{"compound": "GaIn2Te2Se (11-20) surface", "space_group": "P3m1, #156", "system": "6.3 Å thick film", "method": "DFT-PBEsol", "average nearest-neighbor distance [Å]": 2.769, "film thickness (nucleus to nucleus) [Å]": 4.837, "minimum atomic pair distance r_min [Å]": 2.554}
{"compound": "MgHgZn2O4", "space_group": "P3m1", "system": "(11-20) surface, 8.4 Å film", "method": "WC", "remark": "doubtful: it includes the strain energy of another functional's geometry", "surface energy [J/m^2]": 0.99}
{"compound": "beta-FeB (001) surface", "space_group": "Pnma, #62", "system": "4.0 Å thick film", "method": "DFT-PBEsol", "average nearest-neighbor distance [Å]": 1.867, "film thickness (nucleus to nucleus) [Å]": 2.860, "minimum atomic pair distance r_min [Å]": 1.678}
{"compound": "MnGeCl6", "space_group": "R3, #146", "system": "two-dimensional (2D) nanosheet, 2L", "method": "rev-vdW-DF2", "E_vac − E_VBM [eV]": 6.41}
{"compound": "Al4TaTi", "space_group": "Amm2, #38", "system": "zinc-on-aluminum substitution (site 4 of 4), 1 of 24 replaced", "method": "MACE-MPA-0 (machine-learned potential)", "energy of substitution [eV]": 0.31}
{"compound": "ordered Ge0.5Si0.5O2 (100) surface", "space_group": "Cmmm, #65", "system": "12.3 Å thick film", "method": "DFT-PBE", "surface energy [J/m^2]": 0.95}
{"compound": "HfNI", "space_group": "R-3m", "method": "PBE0@PBE", "theoretical widest gap in the density of states around EF [eV]": 2.607, "theoretical electronic gap between occupied and empty levels [eV]": 2.607}
{"compound": "CrWSi4 (100) surface", "space_group": "Cmmm, #65", "system": "6.6 Å thick film", "method": "DFT-PBE", "remark": "doubtful", "density of states N(E) averaged over approximately EF ± 0.2 eV [states/eV per atom]": 0.725}
{"compound": "ordered Li2GeSe2.5S0.5", "space_group": "P1, #1", "method": "DFT-PBE", "atomic volume [Å^3/atom]": 23.7}
{"compound": "AlB2-type HfB2", "space_group": "P6/mmm, #191", "system": "gallium-on-boron substitution, 1 of 16 replaced", "method": "DFT-r2SCAN", "remark": "doubtful", "⟨d⟩ from the doped site to its 3 NNs [Å]": 1.987}
{"compound": "ordered As2S1.5Se1.5", "system": "neutral selenium-site vacancy (site 3 of 3) in a sheet, cell size N_atoms = 30", "method": "DFT-HSE06", "remark": "doubtful", "conduction band minimum below the vacuum level [eV]": 3.99}
{"compound": "WTiSe4", "space_group": "P-6m2, #187", "method": "PBE+D3(BJ)", "atomic volume [Å^3/atom]": 20.4}
{"compound": "B20 CoGe (001) surface", "space_group": "P2_13, #198", "system": "9.3 Å thick film", "method": "DFT-PBEsol", "WF [eV]": 4.56}
{"compound": "Ti4Fe3Co", "space_group": "Im-3m", "method": "DFT-PBEsol", "magnetic moment [μ_B/atom]": 0.09}
{"compound": "TiWO4", "space_group": "Cm, #8", "system": "niobium-on-tungsten substitution (site 1 of 2), 25% Nb substitution", "method": "DFT-PBEsol", "density of states N(E) averaged over approximately EF ± 0.4 eV [states/eV per atom]": 0.267}
{"compound": "In4B4N4AsP3", "space_group": "P3m1, #156", "method": "PET-OMat-S (machine-learned potential)", "GH [GPa]": 70.23, "Hill Young's modulus EH [GPa]": 175.9, "elastic stiffness coefficient c11 [GPa]": 219.7, "elastic stiffness coefficient c12 [GPa]": 62.77, "elastic stiffness coefficient c13 [GPa]": 48.34, "elastic stiffness coefficient c33 [GPa]": 317.4}
{"compound": "ordered Hf0.5Zr0.5SeTe", "space_group": "Pm, #6", "system": "two-dimensional (2D) nanosheet, thickness 1 layer", "method": "DFT-PBE", "remark": "doubtful: it includes the strain energy of another functional's geometry", "ΔHf [eV atom⁻¹]": -1.10}
{"compound": "Ge3Si3N8", "space_group": "Pm", "system": "neutral N vacancy (site 4 of 8), 28-atom cell, from the pure elements", "method": "DFT-PBE", "formation enthalpy [eV]": 2.27}
{"compound": "PbZrBa2O6", "space_group": "P4/mmm, #123", "method": "DFT-HSE06", "theoretical electronic band gap [eV]": 1.53}
{"compound": "PbBrI", "space_group": "P3m1, #156", "system": "two-dimensional (2D) nanosheet, 2L", "method": "rev-vdW-DF2", "cleaving energy [J/m^2]": 0.19}
{"compound": "Al4SbAs3", "space_group": "P-43m", "method": "DFT-r2SCAN", "a-axis lattice constant [Å]": 5.805, "volumetric mass density [g/cm^3]": 3.858, "average nearest-neighbor distance [Å]": 2.499, "average distance from Al to its 4 nearest neighbors [Å]": 2.515}
{"compound": "Pb4SnSe3Te2", "space_group": "Cm", "system": "Bi substituting for Te (site 2 of 2), 1 in 6", "method": "DFT-PBE", "a-axis lattice constant [Å]": 7.794, "unit-cell edge length b [Å]": 4.452, "lattice constant c [Å]": 18.51, "⟨d⟩ from the doped site to its 6 NNs [Å]": 3.237, "volume change per atom [%]": 0.330}
{"compound": "ordered SnS1.5Se0.5", "space_group": "Pm, #6", "system": "two-dimensional (2D) nanosheet, 2L", "method": "PBE+D3(BJ)", "average electron effective mass [m_0]": 0.36}
{"compound": "Ni2CoSi6 (100) surface", "space_group": "I4/mmm, #139", "system": "5.7 Å thick film", "method": "PW91", "remark": "doubtful: it includes the strain energy of another functional's geometry", "surface energy [J/m^2]": 1.52}